DFT results

DFT-r2SCAN predicts that TiNi2Al3 (#123) has a reflectance at a wavelength of 450 nm of 45 %, a reflectance at a wavelength of 550 nm of 53 %, a reflectance at a wavelength of 633 nm of 56 % and a reflectance at a wavelength of 650 nm of 56 %. DFT-r2SCAN gives Sr4Pd2Ag3 (C2/m) a reflectance at a wavelength of 450 nm of 40 %, a reflectance at a wavelength of 550 nm of 56 %, a reflectance at a wavelength of 633 nm of 63 % and a reflectance at a wavelength of 650 nm of 64 %. DFT-r2SCAN predicts that Sc4Rh2Pt (#166) has a reflectance at a wavelength of 450 nm of 37 %, a reflectance at a wavelength of 550 nm of 57 %, a reflectance at a wavelength of 633 nm of 56 % and a reflectance at a wavelength of 650 nm of 56 %. DFT-r2SCAN gives CaSn (#139) a reflectance at a wavelength of 450 nm of 46 %, a reflectance at a wavelength of 550 nm of 51 %, a reflectance at a wavelength of 633 nm of 55 % and a reflectance at a wavelength of 650 nm of 56 %. DFT-r2SCAN gives Nb2IrZn (#47) a reflectance at a wavelength of 450 nm of 52 %, a reflectance at a wavelength of 550 nm of 54 %, a reflectance at a wavelength of 633 nm of 56 % and a reflectance at a wavelength of 650 nm of 56 %. DFT-r2SCAN gives VNi5In (P4/mmm) a reflectance at a wavelength of 450 nm of 67 %, a reflectance at a wavelength of 550 nm of 70 %, a reflectance at a wavelength of 633 nm of 69 % and a reflectance at a wavelength of 650 nm of 68 %. r2SCAN+rVV10 gives SrNiSb (#187) a reflectance at a wavelength of 450 nm of 25 %, a reflectance at a wavelength of 550 nm of 49 %, a reflectance at a wavelength of 633 nm of 39 % and a reflectance at a wavelength of 650 nm of 38 %. DFT-r2SCAN gives Hf4AuC2N (R-3m) a reflectance at a wavelength of 450 nm of 43 %, a reflectance at a wavelength of 550 nm of 42 %, a reflectance at a wavelength of 633 nm of 42 % and a reflectance at a wavelength of 650 nm of 45 %. DFT-r2SCAN predicts that Ba3Pt8Sn (#160) has a reflectance at a wavelength of 450 nm of 50 %, a reflectance at a wavelength of 550 nm of 52 %, a reflectance at a wavelength of 633 nm of 51 % and a reflectance at a wavelength of 650 nm of 51 %. DFT-r2SCAN gives Y2TaPt3Si4 (#115) a reflectance at a wavelength of 450 nm of 47 %, a reflectance at a wavelength of 550 nm of 50 %, a reflectance at a wavelength of 633 nm of 54 % and a reflectance at a wavelength of 650 nm of 54 %. DFT-r2SCAN predicts that CrFeSb (F-43m) has a reflectance at a wavelength of 450 nm of 47 %, a reflectance at a wavelength of 550 nm of 42 %, a reflectance at a wavelength of 633 nm of 41 % and a reflectance at a wavelength of 650 nm of 40 %. DFT-r2SCAN gives MgNi8 (I4/mmm) a reflectance at a wavelength of 450 nm of 62 %, a reflectance at a wavelength of 550 nm of 66 %, a reflectance at a wavelength of 633 nm of 68 % and a reflectance at a wavelength of 650 nm of 68 %. DFT-r2SCAN gives YAg2Ga2 (#139) a reflectance at a wavelength of 450 nm of 42 %, a reflectance at a wavelength of 550 nm of 47 %, a reflectance at a wavelength of 633 nm of 63 % and a reflectance at a wavelength of 650 nm of 64 %. DFT-r2SCAN gives YbAmO4 (#166) a reflectance at a wavelength of 450 nm of 14 %, a reflectance at a wavelength of 550 nm of 27 %, a reflectance at a wavelength of 633 nm of 20 % and a reflectance at a wavelength of 650 nm of 19 %. DFT-r2SCAN predicts that Sc3RhSi3 (C2/m) has a reflectance at a wavelength of 450 nm of 45 %, a reflectance at a wavelength of 550 nm of 43 %, a reflectance at a wavelength of 633 nm of 44 % and a reflectance at a wavelength of 650 nm of 44 %. DFT-r2SCAN predicts that Ca2RuRh3Si4 (P-4m2) has a reflectance at a wavelength of 450 nm of 44 %, a reflectance at a wavelength of 550 nm of 49 %, a reflectance at a wavelength of 633 nm of 48 % and a reflectance at a wavelength of 650 nm of 48 %. DFT-r2SCAN predicts that BaPd2Ga2Al (#63) has a reflectance at a wavelength of 450 nm of 52 %, a reflectance at a wavelength of 550 nm of 52 %, a reflectance at a wavelength of 633 nm of 56 % and a reflectance at a wavelength of 650 nm of 56 %. DFT-r2SCAN predicts that Ti4GeC2Sb (#187) has a reflectance at a wavelength of 450 nm of 41 %, a reflectance at a wavelength of 550 nm of 49 %, a reflectance at a wavelength of 633 nm of 48 % and a reflectance at a wavelength of 650 nm of 50 %. DFT-r2SCAN gives Nb3Ru4Ga (#166) a reflectance at a wavelength of 450 nm of 58 %, a reflectance at a wavelength of 550 nm of 58 %, a reflectance at a wavelength of 633 nm of 58 % and a reflectance at a wavelength of 650 nm of 58 %. DFT-r2SCAN gives CaMnFeP2 (#119) a reflectance at a wavelength of 450 nm of 38 %, a reflectance at a wavelength of 550 nm of 44 %, a reflectance at a wavelength of 633 nm of 47 % and a reflectance at a wavelength of 650 nm of 45 %. DFT-r2SCAN predicts that MnCrN2 (#194) has a reflectance at a wavelength of 450 nm of 44 %, a reflectance at a wavelength of 550 nm of 43 %, a reflectance at a wavelength of 633 nm of 44 % and a reflectance at a wavelength of 650 nm of 45 %. DFT-r2SCAN gives Sc2RhSi3 (#8) a reflectance at a wavelength of 450 nm of 50 %, a reflectance at a wavelength of 550 nm of 52 %, a reflectance at a wavelength of 633 nm of 56 % and a reflectance at a wavelength of 650 nm of 57 %. DFT-r2SCAN predicts that Ba2Pt2Zn (#43) has a reflectance at a wavelength of 450 nm of 39 %, a reflectance at a wavelength of 550 nm of 41 %, a reflectance at a wavelength of 633 nm of 47 % and a reflectance at a wavelength of 650 nm of 48 %. DFT-r2SCAN gives CaAu2Ga2 (#129) a reflectance at a wavelength of 450 nm of 67 %, a reflectance at a wavelength of 550 nm of 72 %, a reflectance at a wavelength of 633 nm of 70 % and a reflectance at a wavelength of 650 nm of 70 %. DFT-r2SCAN predicts that Sc12Cu6Sn (Im-3) has a reflectance at a wavelength of 450 nm of 47 %, a reflectance at a wavelength of 550 nm of 58 %, a reflectance at a wavelength of 633 nm of 59 % and a reflectance at a wavelength of 650 nm of 59 %. DFT-r2SCAN predicts that ZrNi4Sn (#216) has a reflectance at a wavelength of 450 nm of 61 %, a reflectance at a wavelength of 550 nm of 59 %, a reflectance at a wavelength of 633 nm of 57 % and a reflectance at a wavelength of 650 nm of 57 %. DFT-r2SCAN gives SrAu2P (#119) a reflectance at a wavelength of 450 nm of 50 %, a reflectance at a wavelength of 550 nm of 31 %, a reflectance at a wavelength of 633 nm of 29 % and a reflectance at a wavelength of 650 nm of 29 %. DFT-r2SCAN predicts that Zr2GeSiSe2 (#115) has a reflectance at a wavelength of 450 nm of 43 %, a reflectance at a wavelength of 550 nm of 43 %, a reflectance at a wavelength of 633 nm of 41 % and a reflectance at a wavelength of 650 nm of 41 %. DFT-r2SCAN predicts that Ta5Mo2 (C2/m) has a reflectance at a wavelength of 450 nm of 51 %, a reflectance at a wavelength of 550 nm of 53 %, a reflectance at a wavelength of 633 nm of 54 % and a reflectance at a wavelength of 650 nm of 54 %. DFT-r2SCAN gives Y2AuGe (#11) a reflectance at a wavelength of 450 nm of 43 %, a reflectance at a wavelength of 550 nm of 49 %, a reflectance at a wavelength of 633 nm of 48 % and a reflectance at a wavelength of 650 nm of 48 %. DFT-r2SCAN predicts that Sc4IrAl3 (#47) has a reflectance at a wavelength of 450 nm of 54 %, a reflectance at a wavelength of 550 nm of 56 %, a reflectance at a wavelength of 633 nm of 56 % and a reflectance at a wavelength of 650 nm of 56 %. DFT-r2SCAN predicts that Y3Zn8 (#71) has a reflectance at a wavelength of 450 nm of 36 %, a reflectance at a wavelength of 550 nm of 50 %, a reflectance at a wavelength of 633 nm of 65 % and a reflectance at a wavelength of 650 nm of 67 %.